Computed values

| crystal | space group | system | theory | remark | surface energy σ [J/m²] |
|---|---|---|---|---|---|
| Ta2AlC MAX phase | P63/mmc | (20-21) surface | r²SCAN | - | 2.41 |
| SrZnF4 | Cmc21 | (010) surface | r2SCAN+rVV10 | - | 0.58 |
| Ba3Si6O12N2 | P-3 | (0001) surface | r²SCAN | - | 0.90 |
| (210)-oriented orthorhombic tungsten hexafluoride surface | Pnma | - | r2SCAN+rVV10 | - | 0.12 |
| (114)-oriented tetragonal VHfGe surface | I4/mmm | - | r²SCAN | - | 2.20 |
| Nb2V3Si4 | P21/c | (100) surface | r²SCAN | - | 2.10 |
| (102)-oriented tetragonal SnInAgSe4 surface | I-4 | - | r2SCAN+rVV10 | may be polar | 0.58 |
| (10-14)-oriented rhombohedral Sn4Au2Pt surface | R-3m | - | r2SCAN+rVV10 | - | 0.80 |
| (11-22)-oriented hexagonal CuKSe surface | P63/mmc | - | r2SCAN+rVV10 | - | 0.52 |
| (102)-oriented orthorhombic BiYTe surface | Pnma | - | r2SCAN+rVV10 | may be polar | 0.66 |
| Li8CeO6 | R-3 | (2-1-16) surface | r²SCAN | - | 0.83 |
| Cu2MnSiS4 | Pmn21 | (120) surface | r²SCAN | - | 0.33 |
| (01-18)-oriented rhombohedral lithium nitrate surface | R-3c | - | r2SCAN+rVV10 | - | 0.43 |
| GdY2Ni9 | R-3m | (01-12) surface | r²SCAN | - | 1.81 |
| Cs2OsO5 | Fmm2 | (110) surface | r²SCAN | perhaps lowered by a distortion | 0.16 |
| (121)-oriented orthorhombic magnesium orthogermanate surface | Pnma | - | r2SCAN+U | perhaps lowered by a distortion | 1.36 |
| (110)-oriented spinel zinc gallate surface | - | - | r²SCAN | - | 1.74 |
| (113)-oriented tetragonal In7Ba2Li surface | P-4m2 | - | r2SCAN+rVV10 | - | 0.76 |
| (101)-oriented tetragonal SnCd2SiP4 surface | I-4 | - | r²SCAN | - | 0.83 |
| (20-1)-oriented monoclinic AsTeSe surface | C2/m | - | r2SCAN+rVV10 | - | 0.18 |
| (0001)-oriented hexagonal AlZnEr surface | P63/mmc | - | r²SCAN | - | 1.39 |
| (001)-oriented tetragonal GaZn2AgSe4 surface | I-42m | - | r2SCAN+rVV10 | - | 0.60 |
| (101)-oriented tetragonal Cd12Nd surface | I4/mmm | - | r²SCAN | - | 0.67 |
| (10-10)-oriented hexagonal Ru3Mo surface | P-6m2 | - | r²SCAN | - | 2.81 |